First-principles data

Compound; System; Functional; Remark; Result
gas-phase metathesis of SiH3N(CH3)2 with Ga(CH3)3 yielding SiH2(CH3)(N(CH3)2) and GaH(CH3)2; -; ωB97X-D3(BJ); -; "entropy of reaction at 298 K and 1 bar -5.6 J/(mol K); change in zero-point energy on reaction 0.1 kJ mol⁻¹"
gaseous CH3I; name: iodomethane; binary-encounter-Bethe (BEB) theory on G0W0 levels//ωB97X-D3(BJ); this method missed its lab check; σ_max (total electron-impact ionization) 8.84 Å²
(44-83) twin in TaN (WC prototype); -; r2SCAN; a lower structure may exist; radius of the largest sphere that contains no nucleus 2.28 Å
N2O adsorbed on bare AlN(10-10); coverage 1.08 per nm², intact; HSE06-D3//r2SCAN+rVV10; not checked against measurements; binding energy to the surface (negative if bound) -1.84 eV
rearranged form of fluorinated monoclinic HfO2(-111), with F, then modified (O replaced by 2 F: 1.5 per nm²); recoil ejection of HfF5 from the surface, HfF5 with its bridging ligands kicked collectively along the outward normal, 2 Hf–O + 1 Hf–F + 5 F–Hf bonds to the surface, Hf depth 3.77 Å below the top atom, cell area 1.31 nm², 0 K; r2SCAN+rVV10 on r2SCAN geometries; not checked against measurements; energy to remove a neutral HfF5 fragment to infinity without any relaxation 15.94 eV
monoclinic Ga2O3; C-on-O substitution neighboring a Ti-on-Ga substitution, charge 0, spin 1/2, on the Ga site with 6 O at a mean 2.00 Å and the O site with 3 Ga at a mean 1.87 Å, about Cs symmetry, nucleus: O with 3 Ga at 1.84 to 1.95 Å, 2.68 Å from the atom with the most spin; r2SCAN on HSE06 geometries; "this charge is never the stable one; in a test radical the isotropic part was over 25% off the all-electron value"; "¹⁷O hyperfine coupling (Axx + Ayy + Azz)/3 -29.0 MHz; anisotropic ¹⁷O hyperfine coupling constant b (A∥ = a + 2b) -8.18 MHz"
adsorbed Pd monomer at a type-B step (triangular microfacet) on Ru(0001); -; PBEsol; -; E(step foot) − E(terrace) -0.717 eV
HfF4 (-111); reaction Hf* + F* + SiH4(g) → HfH* + SiH3F(g) at a top Hf atom (originally bonded to 6 F), 1.78 nm² surface cell; ωB97M-V//r2SCAN+rVV10; not checked against measurements; energy change on ligand uptake 0.93 eV
F on O's site in amorphous In-Ga-Zn oxide (In:Ga:Zn = 1:3:6); at an O site originally bonded to In at 2.12 Å, Zn at 2.15 Å, In at 2.29 Å, In at 2.41 Å; HSE06 (relaxed in HSE06); "a learned potential made the glass; not checked against measurements; one site in one model"; Fermi level, counted upwards from the conduction band minimum, at which the ion takes two electrons and parts into a neutral O vacancy and a distant ion (charge +1) 0.39 eV
splitting of the Si–O linkage of Si(NH2)(OH)2-OSiH3 (a molecular model of silicon oxynitride) by a molecule of H3PO4 in aqueous media; 3 extra explicit H2O, [etchant] = 1 M, associative alternative to the lowest pathway found; LC-ωPBE-D3(BJ)/SMD//B3LYP-D4; "this method missed its lab check; rough, as a constrained structure stands in for a saddle"; free energy of activation ΔG_act (25 °C, max. rise from reactants or any prior minimum) 68.8 kJ mol⁻¹
vitreous GeSe2; reaction Se-Se + H2S → Se-SH + H-Se of one molecule with one Se-Se bond, at one 2.36 Å bond picked as typical, with the attacked Se bonded to 1 Ge and 1 Se, and the leaving Se to 1 Se and 1 Ge at an angle of 101° to the bond; r2SCAN on r2SCAN+rVV10 geometries; "barely checked against measurements; a learned potential made the glass; other bonds change too; probably about 0.2 eV too low, to judge by coupled cluster on molecules; the highest of 2 saddles; a higher saddle may lie on the way"; "E(TS) − E(free molecule) − E(empty glass) 1.78 eV; activation barrier ΔE‡ referenced to the molecule's most stable precursor state at the bond 1.79 eV"
WS2; tungsten recoil atom, 2H, PKA with 6 S neighbours, 150 atoms, T = 0 K, r2SCAN+rVV10 lattice, ≈3° from the reverse of one bond vector, 42° from the closest bond vector, θc = 47°, passing 1.3 Å from the S atom 3.8 Å ahead, one run with E_PKA = 20.6 eV; PBEsol on r2SCAN geometries; not checked against measurements; stored defect energy after relaxation 9.25 eV
aqueous oxidation of the Ge-Ge bond of GeH3-GeH3 (a cluster model of germanium) by peracetic acid with HF; 1 mol dm⁻³ preassociated etchant, 3 further water molecules treated explicitly, oxidation in one elementary step; ωB97M-V/SMD//B3LYP-D4; this method missed its lab check; "ΔGRC relative to isolated reactants (T = 25 °C) 27.0 kJ mol⁻¹; product-complex free energy at 25 °C, referenced to the free reactants -341.3 kJ mol⁻¹"
α-Al2O3; Bi-on-Al substitution, charge +1, spin 1/2, about C3 symmetry, nucleus: Al with 6 O at 1.84 to 1.98 Å, 3.23 Å from the atom with the most spin, mean of 3 alike; DD-PBE0 on HSE06 geometries; the isotropic part lacks core polarization; "isotropic component of the aluminum-27 hyperfine interaction -5.19 MHz; axial part b of the aluminum-27 hyperfine interaction (A∥ = A_iso + 2b) 0.42 MHz"
pristine Si(001)(2×1); "band of the scissor of GeH2 bonded to Ge (mixed with the scissor of GeH2 bonded to two Ge; one mode per cell) at the reacting site after the step Ge2H6(g) → Ge2H5* + H* (at the two atoms of one dimer (bare Si and bare Ge)), cell area 2.4 nm²"; PBEsol; the product may have lower forms; ω_harm 798 cm-1
MgO; Sc-on-Mg substitution neighboring a Ti-on-Mg substitution, charge 0, spin 3/2, about C2v symmetry, nucleus: Ti with 6 O at 2.17 to 2.23 Å, part of the defect and with the most spin; DD-PBE0 on HSE06 geometries; "transition-metal guests' couplings missed their lab check; much of the isotropic part may be the PAW potential's error; the orbital term is left out, and may be large"; ⁴⁷Ti Fermi contact term a_iso 25.7 MHz
gaseous ZrCl3(hmds); name: (bis(trimethylsilyl)amido)trichlorozirconium; ωB97X-D3(BJ); -; "net atomic charge of zirconium in the Hirshfeld scheme 0.63 e; least positive chlorine partial atomic charge (Hirshfeld) -0.21 e; highest Hirshfeld charge on any Cl atom -0.17 e; Hirshfeld group charge of the hmds ligand -0.05 e"
gaseous InFBr2; name: dibromofluoroindium; binary-encounter-Bethe (BEB) theory on G0W0 levels//ωB97X-D3(BJ); not checked against measurements; "rate coefficient for ionization by electron impact (Maxwell–Boltzmann distribution, k_BT_e = 2 eV) 2.6e-16 m³/s; rate coefficient for ionization by electron impact (Maxwell–Boltzmann distribution, k_BT_e = 3 eV) 2.5e-15 m³/s; rate coefficient for ionization by electron impact (Maxwell–Boltzmann distribution, k_BT_e = 5 eV) 1.7e-14 m³/s; rate coefficient for ionization by electron impact (Maxwell–Boltzmann distribution, k_BT_e = 10 eV) 8.9e-14 m³/s"
(0001)-oriented wurtzite ZnO between short-circuited nitrogen-terminated TiN(111) electrodes; B1-phase TiN strained in plane to the film's lattice parameters, 8 cation layers in the film, monodomain; PBEsol on r2SCAN+rVV10 geometries; "not checked against measurements; an electrode reconstructed; an interface reacted; a band edge may be pinned at the Fermi level"; out-of-plane electric field in the film (negative when opposite to the polarization) -1.7 MV/cm
adsorbed Cu monomer at a type-B step (triangular microfacet) on Pd(111); -; transition-state theory on r2SCAN+rVV10 with PBEsol's prefactor; "this method missed its lab check on barriers; the slab's magnetism may be an artefact"; "edge-diffusion jump rate per path along the base of the step at 25 °C 1e+06 s⁻¹; edge-diffusion jump rate per path along the base of the step at 100 °C 1.9e+07 s⁻¹; edge-diffusion jump rate per path along the base of the step at 250 °C 5.6e+08 s⁻¹; edge-diffusion jump rate per path along the base of the step at 400 °C 3.6e+09 s⁻¹"
bare rutile GeO2(110); ordered monolayer of the sulfonic acid C18H38O3S (R-SO3H → RSO3* + H*, R = octadecyl, H* on a surface anion), 4.2 molecules/nm², 3 per cell; BEEF-vdW on rev-vdW-DF2 geometries; "not checked against measurements; sensitive to the slab's thickness; not every molecule is bonded to the surface; protons moved, so the layer isn't quite the equation's product"; per-molecule reaction energy ΔEr (from the uncoated surface and gaseous reactant, ΔEr < 0 favorable) -2.55 eV
H diffusion along the coincidence interface of Ru(0001) with N-terminated WC-type TaN(0001); 16:13 coincidence cell, rotation angle 13.9°, TaN strained by 2.2% and 2.2%; RPBE; "the same calculation in r2SCAN missed its lab check; an idealized interface"; E_seg relative to the most stable bulk Ru site (negative = bound) 0.01 eV
bare Ir(111); "C atom (in CH3; bonded to 3 H, and to Ir of the surface) of the adsorbed product of the step AlMe2(OiPr) → AlMe(OiPr)* + Me*, coverage 0.98 per nm²"; r2SCAN ΔSCF on r2SCAN+rVV10 geometries; "its lab check passed, but had no case like this; the product may have lower forms"; C 1s core-level binding energy relative to EF (calibrated against one experimental peak) 282.70 eV
amorphous ternary oxide containing indium and zinc in a mole ratio of 1 to 3; "O atom (bonded to 1 In and 3 Zn; 2.77 Å from the defect) at interstitial H (charge -1; as a hydroxyl; nearest metals Zn at 2.3 Å, Zn at 2.4 Å, Zn at 2.4 Å, In at 2.7 Å and Zn at 2.8 Å)"; LAK on r2SCAN geometries; "such values missed their lab check; a learned potential made the glass; it may ionize in a larger cell; metals trap two of the electrons, and in HSE06 such forms are almost never as stable as charge +1; includes a lasting rearrangement of the glass"; ¹⁷O NMR quadrupolar coupling parameter C_Q 2.89 MHz